{"formula": "hexagonal YAuSi", "sg": "P63/mmc", "xc": "r²SCAN", "Y 4d PDOS at EF (states/eV/Y atom)": 0.85, "Au 5d PDOS at EF (states/eV/Au atom)": 0.056, "Si 3p PDOS at EF (states/eV/Si atom)": 0.18}
{"formula": "monoclinic ZnScVO4", "sg": "C2/m", "xc": "r²SCAN+U", "average QTAIM atomic volume of Zn [Å3]": 11.0, "average QTAIM atomic volume of Sc [Å3]": 8.1, "average QTAIM atomic volume of V [Å3]": 7.9, "average QTAIM atomic volume of O [Å3]": 12.9}